Computed values

With r2SCAN, we obtain for cuspidine-type Gd4Ga2O9 (011) an ionization energy of 5.41 eV.